{"compound": "WMo3Te8", "space_group": "Imm2, #44", "method": "rev-vdW-DF2", "mean atomic volume [Å³/atom]": 25.4}
{"compound": "wurtzite aluminium antimonide", "system": "(0001)-plane biaxial strain: -2.4%", "method": "PBEsol+SOC", "calculated minimum direct band gap [eV]": 0.976, "experiment": "unstrained AlSb (F-43m): smallest direct gap 2.22 eV (300 K)"}
{"compound": "SiGe7", "space_group": "Cm", "system": "+2% biaxial strain in the (010) plane, other dimensions held", "method": "r²SCAN", "avg. NN distance rNN [angstrom]": 2.458, "shortest Ge–neighbor distance in the first coordination shell [angstrom]": 2.440, "distance from germanium to the furthest atom in its first coordination sphere [angstrom]": 2.515}
{"compound": "Mn2PI", "space_group": "Cm, #8", "method": "GGA-PBE", "calculated Eg [eV]": 0.00}